First-principles data

Crystal	Symmetry	Case	Method	Remark	Result
Mg2Ag2Ga2Se5I	P1	close pair	DFT-HSE06	-	computed largest Eg near the Fermi energy 0.956 eV; computed E_LUMO − E_HOMO 0.956 eV
cubic cobalt indate	Fd-3m, cubic	neutral cobalt vacancy, cell size N_atoms = 28	PBEsol0	doubtful	computed largest Eg near the Fermi energy 2.009 eV
tetragonal O5 P1 Ta1	P4/nmm, tetragonal	-	rev-vdW-DF2	-	computed largest Eg near the Fermi energy 3.907 eV; computed E_LUMO − E_HOMO 3.907 eV
trigonal Al3 Ga2 In1 P6	P3m1, trigonal	neutral phosphorus vacancy (next to 3 Al and 1 Ga), cell size N_atoms = 48	DFT-HSE06	doubtful	computed largest Eg near the Fermi energy 0.641 eV; total magnetization of the cell 0.500 μ_B; highest spin moment of any atom 0.041 μ_B
BaCuBiTe3	P-1	Ti substituting for Bi, 1 in 6	r²SCANh	-	computed largest Eg near the Fermi energy 1.308 eV; computed E_LUMO − E_HOMO 1.308 eV; total magnetization of the cell 1 μ_B; highest spin moment of any atom 0.950 μ_B
rhombohedral Ca2 La1 O6 Ru1	R-3, rhombohedral	substitutional cobalt impurity at the ruthenium site, 1/4 substitution	DFT-r2SCAN	doubtful: the moment doesn't fit the electron count, so bands are partly filled on this k-mesh	computed largest Eg near the Fermi energy 0.752 eV; computed E_LUMO − E_HOMO 0.000 eV
orthorhombic Au1 La1 O1 S1	Cmme, orthorhombic	neutral argon interstitial, cell size N_atoms = 32	DFT-HSE06	-	computed largest Eg near the Fermi energy 1.838 eV; computed E_LUMO − E_HOMO 1.838 eV
Sn2Pt2S5Se3	Pm	neutral Sn vacancy (next to 5 S and 1 Se), 24-atom cell	MGGAC	-	computed largest Eg near the Fermi energy 0.628 eV; computed E_LUMO − E_HOMO 0.064 eV